Computed values

Compound; Functional; Remark; Result
RuAl(110)/La2SiO5(100); r2SCAN+rVV10 with HSE06 band edges; -; n-type barrier height 2.83 eV
film of cubic Cu(100) on cubic LaAlO3(100); r2SCAN+rVV10 with HSE06 band edges; this method failed a lab check: a barrier's change between two metals on one substrate; "n-type barrier height 1.60 eV; p-type barrier height 3.27 eV"
YC2 on AlN(0001); r2SCAN with HSE06 band edges; this method failed its lab check; "n-type barrier height 1.79 eV; p-type barrier height 3.81 eV"
film of cubic NbN(100) on hexagonal MgTe(10-10); r2SCAN+rVV10 with HSE06 band edges; this method failed a lab check: a barrier's change between two metals on one substrate; "n-type barrier height 1.14 eV; p-type barrier height 1.97 eV"
1L-PdSe2/Zr(0001) interface; r2SCAN+rVV10 with HSE06 band edges; "the sheet didn't stay whole; this method failed a lab check: a barrier's change between two contacts, against spectra"; "n-type barrier height 1.346 eV; p-type barrier height 0.899 eV"
Si(110) with a NiSi2 overlayer, with P segregated at the interface; r2SCAN with HSE06 band edges; this method failed its lab check; "n-type barrier height 0.24 eV; p-type barrier height 0.88 eV"
V3Sb on Si(001); r2SCAN with HSE06 band edges; this method failed its lab check; "n-type barrier height 0.62 eV; p-type barrier height 0.50 eV"
CdSe(0001) with a V2B3 overlayer; r2SCAN with HSE06 band edges; this method failed its lab check; "n-type barrier height -0.32 eV; p-type barrier height 1.73 eV"
SiGe(001) with a TiB overlayer; r2SCAN with HSE06 band edges; this method failed its lab check; "n-type barrier height 0.59 eV; p-type barrier height 0.44 eV"
film of cubic TbAs(100) on tetragonal ZnF2(100); r2SCAN+rVV10 with HSE06 band edges; "this method failed a lab check: a barrier's change between two metals on one substrate; 4f levels left out"; "n-type barrier height 0.98 eV; p-type barrier height 5.18 eV"
film of tetragonal Nb5Te4(110) on TiO2(100) [P42/mnm]; r2SCAN+rVV10 with HSE06 band edges; this method failed a lab check: a barrier's change between two metals on one substrate; "n-type barrier height 0.47 eV; p-type barrier height 2.91 eV"
film of cubic TaC(100) on rhombohedral BaNiF6(10-10); r2SCAN+rVV10 with HSE06 band edges; this method failed a lab check: a barrier's change between two metals on one substrate; "n-type barrier height 0.39 eV; p-type barrier height 3.59 eV"